[MACE-MPA-0 (machine-learned potential)] triclinic BiGaSb₂Se₆ in No. 1, 1:1 superlattice: atomic volume = 33.1 Å³ per atom
[PBE+D3(BJ)] NbSSe, two-dimensional structure (remark: doubtful): electron work function = 5.84 eV
[MACE-MPA-0 (machine-learned potential)] orthorhombic NiFe₂B₃ in No. 63: formation energy from the elements = -0.31 eV per atom
[DFT-PBE] hexagonal Pb₂CGe in No. 186: lattice parameter a = 4.101 Å, lattice parameter c = 14.12 Å, ρ_calc = 8.057 g/cm3, mean nearest-neighbour distance = 2.455 Å, average nearest-neighbor distance around Ge (CN = 4) = 2.721 Å
[PW91] hexagonal CdZnAgAuMg₂ in No. 187, 1:1 superlattice: theoretical electronic band gap = 0.00 eV
[revPBE] HfTiTa2Nb2C6 in P3m1, 2 + 2 superlattice: N(E) within ~0.4 eV of EF = 0.300 states/eV per atom
[DFT-PBE] tetragonal NbTaY₂O₈ in No. 115, 2:2 superlattice: theoretical electronic band gap = 1.88 eV
[HSE06@PBE] MoSe2, sheet, two layers, parallel, Se over Se: theoretical electronic band gap = 1.80 eV
[DFT-PBEsol] hexagonal AlPtSr in No. 187: ρ_calc = 7.086 g/cm3, mean nearest-neighbour distance = 2.766 Å, lattice parameter a = 4.266 Å, lattice parameter c = 4.605 Å, average nearest-neighbor distance around Sr (CN = 12) = 3.372 Å
[PET-MAD-S 1.6 (machine-learned potential)] ZrTiMo2N4 in Pmm2, 2 + 2 superlattice: atomic volume = 10.3 Å³ per atom
[PET-OMat-S (machine-learned potential)] monoclinic InTlCu₂Se₂S₂ in No. 5, 1:1 superlattice: atomic volume = 24.1 Å³ per atom
[SCAN] monoclinic MoZr₂HfC₂N₂ in No. 6, 2:2 superlattice: N(E) within ~0.4 eV of EF = 0.330 states/eV per atom